Computed values

According to HSE06+D3, CdIn4Sb4Se [Imm2] has a heat of formation of -0.21 eV atom⁻¹.

According to HSE06 hybrid DFT, antifluorite dipotassium monoxide has a heat of formation of -0.97 eV atom⁻¹. Measurements on K2O (Fm-3m) find a formation enthalpy of -363.2 kJ/mol (cubic, 298.15 K).

At the r2SCAN meta-GGA level, C15 Ni2La [Fd-3m] shows a heat of formation of -0.25 eV atom⁻¹. Experimentally, Ni2La (phase not stated) has a formation enthalpy of -59.9 kJ/mol.

According to r2SCAN+U, monoclinic Cs2Cu3NiF10 (cesium copper nickel fluoride) [C2/m] has a heat of formation of -2.26 eV atom⁻¹.